| Formula | Space group | Case | Functional | Result |
|---|---|---|---|---|
| CuHg2InTe4 | No. 8 | +2.4% biaxial strain in the (010) plane | r2SCAN meta-GGA | distance from Hg to its farthest first-shell neighbor 2.916 Å; lattice strain perpendicular to the (010) planes -1.946 % |
| BeHgS2 | No. 8 | +0.75% biaxial strain in the (001) plane | r2SCAN meta-GGA | distance from Hg to its farthest first-shell neighbor 2.574 Å; lattice strain perpendicular to the (001) planes -0.645 % |